Formula  Space group  System  Method  Remark  Result
HgCd<sub>2</sub>S<sub>2</sub>Se  P3m1  In atom occupying a Cd lattice site (next to 3 S and 1 Se), 25% In  HSE06+D3(BJ)  -  theoretical occupied-unoccupied gap 0.000 eV
lithium gallium oxide (LiGaO<sub>2</sub>)  P4/mmm  (110) face, 8.5 Å film  PBE+D3(BJ)  -  specific surface energy 0.8 J/m²
GeC<sub>2</sub>O<sub>6</sub>  C222  -  DFT-r2SCAN  -  theoretical band gap E<sub>g</sub> 4.6 eV
Cr3Si  Pm-3n  Al substituting for Si, 1 in 8  DFT-PBE  -  density of states within about 0.4 eV of the Fermi energy 0.708 states/eV per atom
intermetallic CoAl  R-3m  Ru atom occupying a Co lattice site, 1 in 16  DFT-PBEsol  -  substitutional energy -0.1 eV
tantalum selenide (TaSe<sub>2</sub>)  P6<sub>3</sub>/mmc  -  DFT (LDA)  -  density of states within about 0.2 eV of the Fermi energy 0.788 states/eV per atom
titanium niobium tantalum carbide (Ti<sub>2</sub>NbTa<sub>2</sub>C<sub>5</sub>)  Cm  neutral Nb on the Ti site (site 1 of 2), 30-atom cell  DFT-PBE  -  mean outward displacement of first-shell atoms from the defect site 0.024 Å; maximum atomic displacement in the host lattice 0.030 Å
indium gallium aluminum arsenide (InGaAlAs<sub>3</sub>)  -  thin (10-10)-oriented layer, about 7 Å thick (on the ordered crystal's own axes), with Sb for the outermost As  PBEsol+D3(BJ)  -  E<sub>vac</sub> − E<sub>VBM</sub> 4.1 eV
gallium indium antimonide (Ga<sub>3</sub>In<sub>2</sub>Sb<sub>5</sub>)  R3m  -  RPBE+D3  doubtful  density of states within about 0.4 eV of the Fermi energy 0.038 states/eV per atom
HfSnSe4  P-3m1  I substituting for Se (next to 3 Hf), 1 in 16  DFT (LDA)  doubtful: it includes the strain energy of another functional's geometry  substitutional energy -0.1 eV
CoPdNi  P3m1  (11-20) surface, 5.2 Å film  DFT-PBEsol  -  ⟨d<sub>NN</sub>⟩ 2.385 Å; slab thickness between the outermost nuclei 4.114 Å; min. internuclear distance 2.311 Å
molybdenum boride (Mo<sub>5</sub>B<sub>6</sub>)  Cmmm  vanadium atom occupying a Mo lattice site (site 1 of 3), 10% V  WC  -  density of states within about 0.4 eV of the Fermi energy 0.404 states/eV per atom
titanium niobium nitride (Ti<sub>2</sub>NbN<sub>3</sub>)  I4/mmm  (001) face, 19.2 Å film  DFT (LDA)  -  workfunction 3.6 eV
intermetallic Fe<sub>3</sub>Co<sub>3</sub>IrIn  Pmmm  -  DFT-PBEsol  -  crystal density 10.83 g/cm^3; ⟨d<sub>NN</sub>⟩ 2.465 Å; unit-cell edge length a 2.924 Å; unit-cell edge length b 4.148 Å; c 8.236 Å; average distance d<sub>avg</sub> from Ir to the 8 nearest atoms 2.552 Å
intermetallic Sr<sub>3</sub>CaMg<sub>8</sub>  P3m1  -  PET-MAD-S 1.6 (machine-learned potential)  -  shear sound speed (polycrystalline) 2.765 km/s; Θ<sub>D</sub> (elastic) 289.3 K
(010)-oriented intermetallic AuCuSn<sub>2</sub> surface  Pnnm  7.3 Å film  rev-vdW-DF2  doubtful: it includes the strain energy of another functional's geometry  specific surface energy 0.8 J/m²